DFT results

- ZrTi2Sn2Se10 (space group C2/m): rVV10 V/N 25 Å³/atom
- Pt₂CuZn (space group P4/mmm), neutral zinc-on-platinum antisite defect, 32-atom supercell, referenced to the pure elements: DFT-PBEsol E_f -0.2 eV
- La₆As₂SbBiP₂ (space group C2/m): DFT-PBEsol V/N 30 Å³/atom
- Ca₂PtPd (space group Fm3̄m), (110) surface plane, slab thickness = 9.7 Å: DFT (r2SCAN) surface energy γ 0.9 J/m^2
- LaPdGaAl2 (space group Imm2), (100) surface, 8.6 Å film: DFT (r2SCAN) electronic density of states near the Fermi level (within about 0.2 eV) 0.643 states/eV per atom
- half-Heusler ZrNiGe, (110) surface plane, slab thickness = 10.3 Å: rVV10 electron work function 4.1 eV
- K₄AgCl₅ (space group I4), (100) surface plane, slab thickness = 9.5 Å: N12-SX calculated smallest valence-to-conduction band gap at the same k-point 4.662 eV
- Au₅In₂Sb₂ (space group P3̄m1), (112̄0) surface plane, slab thickness = 4.1 Å: hybrid DFT (HSE06) calculated band gap Eg 0.0 eV
- BaIn4Ga3 (space group P4/mmm), neutral Ga vacancy (8-fold site), 32-atom cell, from the pure elements: r2SCAN+D4+SOC (remark: doubtful: it includes the strain energy of another functional's geometry) E_f 0.2 eV
- YCo2In (space group Pmma), (001) surface, 14.1 Å film: HISS calculated band gap Eg 0.0 eV
- VRuCoSi₃ (space group R3m), neutral hydrogen interstitial, 24-atom supercell, referenced to the pure elements: PET-OMat-S (machine-learned potential) E_f 0.3 eV
- Mn2PtGe (space group P4/mmm), Si substituting for Ge, 1 in 8: r2SCAN+rVV10 (remark: doubtful: it includes the strain energy of another functional's geometry) energy of substitution -0.3 eV
- Mg2C (space group Fm-3m), (111) surface, 18.8 Å film: HSE12s calculated band gap Eg 1.4 eV
- Co₄Al₅Si (space group C2/m), (010) surface plane, slab thickness = 5.9 Å: r2SCAN-L electron work function 4.7 eV
- As₂S₂O (space group C2): r2SCAN+D3(BJ) (remark: doubtful: it relaxed to a cell whose proportions differ from the given one's by over 8%) ΔHf -0.5 eV/atom
- Heusler ZrNi₂Ga, (110) surface plane, slab thickness = 10.7 Å: LDA (VWN) electronic density of states near the Fermi level (within about 0.2 eV) 0.657 states/eV per atom
- Ir2NiCu2Al3 (space group Cmm2), neutral H interstitial, 32-atom cell: hybrid DFT (HSE06) electronic density of states near the Fermi level (within about 0.4 eV) 0.326 states/eV per atom
- KMoPO₅Cl (space group P4/nmm), (100) surface plane, slab thickness = 6.4 Å: DFT-PBEsol surface energy γ 0.2 J/m^2
- manganese aluminum (space group Pm3̄m), (110) surface plane, slab thickness = 14.4 Å: PBEsol+DMFT calculated band gap Eg 0.0 eV
- ordered Ba₀.₅Sr₀.₅Ag₂SnS₂Se₂ (space group P2): PET-OMAD-S (machine-learned potential) V/N 25 Å³/atom
- ScVO₃ (space group R3̄), (112̄0) surface plane, slab thickness = 5.1 Å: hybrid DFT (HSE06) (remark: doubtful: it includes the strain energy of another functional's geometry) surface energy γ 1.6 J/m^2
- Sc₄GeN₃ (space group P6₃/mmc), indium replacing germanium, substitution level 1/6: DFT (r2SCAN) electronic density of states near the Fermi level (within about 0.4 eV) 0.185 states/eV per atom
- GaAl3P3As (space group P3m1), (11-20) surface, 7.8 Å film: DFT (LDA) ionization energy 5.8 eV
- germanium carbide (space group P2/m), neutral oxygen interstitial, Ge-rich case, periodic cell with 32 atoms: MACE-MPA-0+D3(BJ) (machine-learned potential) E_f -2.1 eV